DFT results

PBEsol run on Mg5PdAl in P4/mmm, in the unit cell of Mg5PdIn finished: electronic DOS in a window of about ±0.2 eV centered on the Fermi energy = 0.346 states/eV per atom